Simulation summary

In experiments on BaLa2ZnO5 (I4/mcm), the static permittivity is 20.3 (ceramic, at microwave frequency). With HSE06, we obtain for tetragonal BaLa2ZnO5 (barium lanthanum zinc oxide) [I4/mcm, No. 140] a static dielectric constant of 33.7. With r²SCAN+U, with HSE06's ε∞, we obtain for tetragonal Gd2MoO6 (gadolinium molybdenum oxide) [I4_1/acd, No. 142] a static dielectric constant of 15.6. With r²SCANh, we obtain for orthorhombic InAl2N3 (indium aluminum nitride) [Cmc2_1, No. 36] a static dielectric constant of 9.5. Calculations on MgTeO4 [P2/c] with HSE06 yield a static dielectric constant of 9.6.